Simulation summary

r2SCAN meta-GGA gives Fe4V2GeSi in P4/mmm a volume dependence of the magnetic moment, ∂ln m/∂ln V of 2.71 and an inverse volume compressibility of 193 GPa. r2SCAN meta-GGA gives AlCuSc4 in Cm a volume dependence of the magnetic moment, ∂ln m/∂ln V of 0.19 and an inverse volume compressibility of 69.4 GPa. r2SCAN meta-GGA predicts that ScLaGe in I4/mmm has a volume dependence of the magnetic moment, ∂ln m/∂ln V of 0.14 and an inverse volume compressibility of 64.6 GPa. r2SCAN meta-GGA predicts that La2FeN2 in I4/mmm has a volume dependence of the magnetic moment, ∂ln m/∂ln V of 0.56 and an inverse volume compressibility of 114 GPa. r2SCAN meta-GGA predicts that GdSO4Cl in P21/c has a volume dependence of the magnetic moment, ∂ln m/∂ln V of 0.00 and an inverse volume compressibility of 63.5 GPa. r2SCAN meta-GGA gives Rh3MnLa2As4 in P-4m2 a volume dependence of the magnetic moment, ∂ln m/∂ln V of 0.53 and an inverse volume compressibility of 121 GPa. r2SCAN meta-GGA gives La5Rh2Sn in I4/mcm a volume dependence of the magnetic moment, ∂ln m/∂ln V of 1.82 and an inverse volume compressibility of 49.3 GPa. r2SCAN meta-GGA gives CsMnC3N3 in Fm-3m a volume dependence of the magnetic moment, ∂ln m/∂ln V of 0.37 and an inverse volume compressibility of 81.7 GPa. r2SCAN meta-GGA gives Cr3IrN in Pm-3m a volume dependence of the magnetic moment, ∂ln m/∂ln V of 1.81 and an inverse volume compressibility of 197 GPa. r2SCAN meta-GGA predicts that CrAl2S4 in Imma has a volume dependence of the magnetic moment, ∂ln m/∂ln V of 0.27 and an inverse volume compressibility of 90.5 GPa. r2SCAN meta-GGA predicts that Cr2CaP2 in I4/mmm has a volume dependence of the magnetic moment, ∂ln m/∂ln V of 0.70 and an inverse volume compressibility of 64.3 GPa. r2SCAN meta-GGA predicts that ordered Zr0.8Ti0.2Zn in P4/mmm has a volume dependence of the magnetic moment, ∂ln m/∂ln V of 11.7 and an inverse volume compressibility of 113 GPa. r2SCAN meta-GGA gives ZnIr2Sr2 in Immm a volume dependence of the magnetic moment, ∂ln m/∂ln V of 2.86 and an inverse volume compressibility of 76.1 GPa. r2SCAN meta-GGA predicts that Ga2Mn6CN in Fm-3m has a volume dependence of the magnetic moment, ∂ln m/∂ln V of 0.82 and an inverse volume compressibility of 122 GPa. r2SCAN meta-GGA gives Ag2IrY8 in C2/m a volume dependence of the magnetic moment, ∂ln m/∂ln V of 1.22 and an inverse volume compressibility of 57.6 GPa. r2SCAN meta-GGA predicts that Rh9MnNb2 in P4/mmm has a volume dependence of the magnetic moment, ∂ln m/∂ln V of 0.68 and an inverse volume compressibility of 249 GPa.